{"compound": "AsRuSe", "space_group": "P2₁", "method": "r2SCAN", "separation of the closest pair of atoms [Å]": 2.386}
{"compound": "Bi₃In₄", "space_group": "R3̄", "system": "neutral missing In atom (VIn) (site 2 of 3), 28-atom supercell, In-rich conditions", "method": "LDA", "remark": "doubtful: it includes the strain energy of another functional's geometry", "E_form [eV]": 0.23}
{"compound": "AlScTiZr (100) surface", "space_group": "P4/nmm", "system": "slab thickness = 8.3 Å", "method": "MS1", "remark": "doubtful: it includes the strain energy of another functional's geometry", "γ_surf [J m⁻²]": 1.58}
{"compound": "Ag₂CdS₃SeSi (010) surface", "space_group": "Cm", "system": "slab thickness = 3.9 Å", "method": "MS0", "CBM depth below vacuum [eV]": 3.40}
{"compound": "cadmium selenide", "space_group": "P4₂/mnm", "method": "PBEsol", "c44 [GPa]": 10.85, "Poisson's ratio ν_H in the Hill approximation": 0.411, "expt.": "CdSe (P63mc): Poisson's ratio 0.37"}
{"compound": "Cu₃Si₂", "space_group": "R3̄m", "method": "PBEsol", "DOS near E_F (about ±0.4 eV) [states/eV per atom]": 0.285}
{"compound": "Li3PS4", "space_group": "Pmn21", "method": "HSE06", "calculated largest spacing between adjacent energy levels near the Fermi level [eV]": 3.930, "calculated energy of the lowest unoccupied state relative to the highest occupied state [eV]": 3.930}
{"compound": "Ag₁₁CaZn", "space_group": "P1̄", "system": "neutral Zn-on-Ag antisite defect (ZnAg) (next to 12 Ag, 1 Ca and 1 Zn), 26-site supercell", "method": "PBEsol", "DOS near E_F (about ±0.4 eV) [states/eV per atom]": 0.322}
{"compound": "AlFe₄Hf₅", "space_group": "P4/mmm", "system": "Zr-for-Hf substitution (ZrHf) (site 1 of 3), 1-in-20 replacement", "method": "PBEsol+DMFT", "largest lasting magnetic moment of any d shell in the paramagnetic regime [μB]": 0.491, "max. d-shell μ_inst [μB]": 1.721}
{"compound": "Ir₄Ni (100) surface", "space_group": "I4/m", "system": "slab thickness = 8.9 Å", "method": "vdW-DF-cx", "calculated energy band gap [eV]": 0.00}
{"compound": "AgCu₆Ni", "space_group": "Pm", "system": "neutral missing Ag atom (VAg), 32-site supercell", "method": "r2SCAN+rVV10", "DOS near E_F (about ±0.4 eV) [states/eV per atom]": 0.448}
{"compound": "B₂Rh₂Sr (010) surface", "space_group": "Fddd", "system": "slab thickness = 7.0 Å", "method": "PBEsol", "DOS near E_F (about ±0.2 eV) [states/eV per atom]": 0.414}
{"compound": "Ge₃O₈Si", "space_group": "P2/m", "method": "r2SCAN", "direction-averaged optical dielectric constant": 3.797, "n_∞ (orientational average)": 1.949}
{"compound": "Ti4P5", "space_group": "I4/m", "method": "MS-B86bl", "DOS near E_F (about ±0.4 eV) [states/eV per atom]": 0.400}
{"compound": "Ge₄Sn", "space_group": "I4₁/a", "method": "SevenNet-l3i5 (machine-learned potential)", "lowest optical-branch frequency at the BZ center (negative for an imaginary mode) [cm^-1]": 64.97}
{"compound": "VOF", "space_group": "Pnma", "system": "(100) surface, 10.5 Å film", "method": "PBEsol", "γ_surf [J m⁻²]": 0.74}
{"compound": "BrCl₂HfI₃Zr", "space_group": "P1", "method": "r2SCAN+D3(BJ)", "theoretical density [g/cm^3]": 4.860, "⟨d_NN⟩ [Å]": 2.671, "lattice parameter a [Å]": 6.287, "lattice parameter b [Å]": 6.765, "c lattice constant [Å]": 7.247, "average distance from I to its 2 nearest neighbors [Å]": 2.881}
{"compound": "Fe₈Mo₃Sc", "space_group": "P3m1", "system": "neutral missing Mo atom (VMo) (next to 12 Fe and 4 Mo), 36-site supercell", "method": "TM", "remark": "doubtful", "DOS near E_F (about ±0.4 eV) [states/eV per atom]": 1.148, "spin polarisation of the electronic states near the Fermi level [%]": -1.99, "net μ_spin per cell [μB]": 2.115, "maximum local spin moment [μB]": 2.127}
{"compound": "Br₄HgPb₂ (110) surface", "space_group": "C2/m", "system": "slab thickness = 8.4 Å", "method": "r2SCAN", "CBM depth below vacuum [eV]": 3.23}
{"compound": "cubic strontium ferrate(IV)", "system": "neutral interstitial O (Oᵢ), 35-site supercell", "method": "HISS", "net μ_spin per cell [μB]": 28, "maximum local spin moment [μB]": 3.791}
{"compound": "Ni₂PdSn₄ (001) surface", "space_group": "C2/m", "system": "slab thickness = 10.1 Å", "method": "BEEF-vdW", "DOS near E_F (about ±0.2 eV) [states/eV per atom]": 0.586}
{"compound": "Ni₃Ru₄ (001) surface", "space_group": "C2/m", "system": "slab thickness = 7.6 Å", "method": "PET-OMat-S (machine-learned potential)", "γ_surf [J m⁻²]": 2.46}
{"compound": "3C-silicon carbide", "space_group": "F4̄3m", "system": "Mg-for-Si substitution (MgSi), 1-in-27 replacement", "method": "PBE0", "calculated largest spacing between adjacent energy levels near the Fermi level [eV]": 1.048, "calculated energy of the lowest unoccupied state relative to the highest occupied state [eV]": 0.000, "net μ_spin per cell [μB]": 2, "maximum local spin moment [μB]": 0.205, "expt.": "undoped SiC (β, sphalerite, F-43m): band gap 2.3 eV (298 K)"}
{"compound": "InNb₂Rh₂Sb", "space_group": "I4̄2d", "method": "WC", "remark": "doubtful: the gap is so narrow that the bands may be inverted", "harmonic average of the effective mass of holes over crystal directions [m0]": 0.235}